Simulation summary

H⁺ fragment ion production via e⁻ + HNiPr2 → (CH3)2CHNHCH(CH2)CH3 + H⁺ + 2e⁻ in the gas phase, parent molecule: diisopropylamine
functional: ωB97M-V//ωB97X-D3(BJ)
thermochemical reaction threshold ΔE(0 K): 17.76 eV

gas-phase dissociative ionization e⁻ + TiCp(OMe)2 → Ti(OMe)2⁺ + Cp + 2 e⁻
functional: B2GP-PLYP-D3(BJ)//ωB97X-D3(BJ)
remark: not checked against measurements
thermochemical reaction threshold ΔE(0 K): 10.42 eV

gas-phase dissociative ionization e⁻ + SnCl3(OPh) → SnCl2(OPh)⁺ (rearranged) + Cl + 2 e⁻
functional: PBE0-D3(BJ)//ωB97X-D3(BJ)
remark: not checked against measurements
thermochemical reaction threshold ΔE(0 K): 10.80 eV

the gas-phase dissociative electron attachment e⁻ + TiCl2(NEt2) → TiCl(NEt2)⁻ (rearranged) + Cl
functional: PBE0-D3(BJ)//ωB97X-D3(BJ)
remark: not checked against measurements
thermochemical reaction threshold ΔE(0 K): 4.26 eV

Cl⁺ fragment ion production via e⁻ + AlHFCl → AlHF + Cl⁺ + 2e⁻ in the gas phase
functional: CCSD(T)//ωB97X-D3(BJ)
remark: not checked against measurements
thermochemical reaction threshold ΔE(0 K): 18.00 eV

e + SnCl(NH2)3 → Cl + Sn(NH2)3+ + 2e (dissociative ionization, gas phase)
functional: ωB97M-V//ωB97X-D3(BJ)
remark: not checked against measurements; a structure keeps a stray imaginary mode
thermochemical reaction threshold ΔE(0 K): 10.50 eV

free-electron attachment to vapor-phase AlH3(OH2) releasing one hydrogen atom and leaving AlH2(OH2)⁻ as a loosely bound adduct of its fragments
functional: B2GP-PLYP-D3(BJ)//ωB97X-D3(BJ)
remark: not checked against measurements
thermochemical reaction threshold ΔE(0 K): 2.84 eV

gas-phase dissociative electron attachment e⁻ + GeMe(OH)2 → Ge(OH)2⁻ + CH3
functional: CCSD(T)//ωB97X-D3(BJ)
remark: not checked against measurements
thermochemical reaction threshold ΔE(0 K): 0.91 eV